HSE06 run on Ga3AlP4 (P-43m), interstitial Pt, an ordered alloy (remark: a lower state may be missing; this method missed its lab check) finished: upper limit of the stable charge-state range = 1 e, lowest stable net charge = 0.00 e